DFT results

Crystal	System	Theory	Remark	Principal value of A(⁶⁹Ga) closest to zero [MHz]	Gallium-69 hyperfine parameter along the principal axis of second-strongest coupling [MHz]	Principal value of A(⁶⁹Ga) with the greatest magnitude [MHz]
beta-Ga2O3	substitutional Re on the Ga site, charge +2, spin 1, on the Ga site with 6 O at a mean 2.00 Å, about C1 symmetry, nucleus: Ga with 6 O at 1.90 to 2.12 Å, 3.13 Å from the atom with the most spin	HSE06	the isotropic part lacks core polarization	63.1	63.2	69.8
GaN	Ca-Mn pair (Ca_Ga–Mn_Ga), charge +1, spin 1, about Cs symmetry, nucleus: Ga with 4 N at 1.88 to 2.08 Å, 3.31 Å from the atom with the most spin, mean of 2 alike	HSE06	the isotropic part lacks core polarization	22.0	22.3	26.2